{"compound": "Na2Li2ZnTeO6", "space_group": "Fddd", "method": "DFT-r2SCAN", "calculated E_g (direct) [eV]": 2.73}
{"compound": "Na2PdPtCuAg (010)", "space_group": "P21/m", "method": "DFT-r2SCAN", "remark": "on (010), with the saddle 0.20 eV below the gas", "r²SCAN barrier height E_b for dissociative chemisorption of gaseous H2O [eV]": 0.00}